DFT results

r²SCAN run on CoSi2 [Fm-3m], cleavage through a sheet of S on Si sites in the (111) plane, fluorite-type structure, 2.05 S per nm² (1 per 4 primitive surface cells), charge-neutral cell, cleaved between atomic planes 1.53 Å apart, Si-terminated on both sides, S on the relaxed surface after cleavage finished: net Bader charge of sulfur = -0.60 e, nearest S–Co separation = 2.222 Å, vertical position of S with respect to the outermost host atom (positive outward) = 0.14 Å